Computed values

| compound | space group | system | method | remark | result | experiment |
|---|---|---|---|---|---|---|
| Hf$_2$V$_3$Co | R$\bar{3}$m, rhombohedral | neutral Co vacancy (Vac$_\text{Co}$), 24-atom host supercell, chemical potentials taken from the elemental phases | SevenNet-0 (machine-learned potential) | - | defect formation enthalpy ΔH$_f$ 2.55 eV | - |
| NaHgSe | C2/m, monoclinic | (010) facet, film 8.0 angstroms in thickness | LDA | doubtful: it includes the strain energy of another functional's geometry | specific surface energy 0.29 J m-2 | - |
| phi-AgIn2 | I4/mcm | (100) surface, 13.6 Å film | r2SCAN+SOC | - | calculated E$_g$ 0.00 eV | bulk AgIn2 (C16, I4/mcm): band gap = 0 eV (a metal, no gap) |
| K$_2$NaBi | P6$_3$/mmc, hexagonal | - | r²SCAN | - | effective mass of electrons 0.09 m0 | - |